Computed values

Formula & Symmetry & Functional & Result \\
\hline
Na3VO3S & R3c & r²SCAN & volumetric mass density 2.61 g/cm^3; decomposition energy (negative if stable) -7 meV atom⁻¹; cohesive energy 4.52 eV atom⁻¹ \\
GaNi4Ge3 & R3 & r²SCAN & volumetric mass density 8.65 g/cm^3; decomposition energy (negative if stable) 118 meV atom⁻¹; cohesive energy 4.32 eV atom⁻¹; DOS(E_F) 0.46 per eV per atom \\